First-principles data

r2SCAN+U gives Cs2MnO4 in Pnma a density ρ of 4.32 g/cm3 and a formation energy with respect to competing phases of -48 meV/atom.
r2SCAN meta-GGA gives Co₄Ni₁₅Ge in P4/mmm, tetragonal a calculated E_gap of 0.00 eV.
r2SCAN meta-GGA gives Ti₆PdGe in Pm-3, cubic a G of 62 GPa and a Young's modulus E of 162 GPa.
r2SCAN meta-GGA predicts that HgGa₄Sb₄Te in R3m, rhombohedral has an incompressibility of 50 GPa.
r2SCANh predicts that KCu₃Te₂ in C2/m, monoclinic has a calculated E_gap of 1.43 eV.
HSE06 hybrid DFT predicts that Cs3AlTe3 in P21/c has a calculated E_gap of 3.07 eV.
HSE06+D3 predicts that CuAlTeSe in Cc, monoclinic has a volume per atom of 23.5 Å3/atom.
r2SCAN+rVV10, with faces that a learned potential relaxed and DFT didn't predicts that Zr₂NbGe₂ in P4/mbm, tetragonal has a nanoparticle formation energy ΔEf at a size of 5 nm, using slab models relaxed only with a machine-learned interatomic potential of -0.539 eV per atom.
HSEsol gives Pb₁₁AuSn₄Te₁₆ in Cm, monoclinic (no spin) a density ρ of 7.93 g/cm3.
r2SCAN+rVV10 gives Ca₃PdGe₃ in C2/m, monoclinic a total magnetic moment per atom of 0.00 Bohr magnetons per atom.
optB86b-vdW gives Gd₂C in R-3m, rhombohedral a sliding barrier ΔE_slide of 5.15 meV/Å² and an energy barrier for interlayer sliding at the more resistant gap if two exist of 5.15 meV/Å².
vdW-DF3-opt2 gives InAsS in Pnma, orthorhombic a volume per atom of 24.6 Å3/atom.